{"formula": "C14H20CuN4O12Zn", "sg": "P-1, no. 2", "xc": "r2SCAN+rVV10", "G [GPa]": 7.2, "E [GPa]": 19.7, "ν": 0.36, "crystal density [g/cc]": 2.02, "B [GPa]": 21.3, "elastic anisotropy (universal index)": 4.6}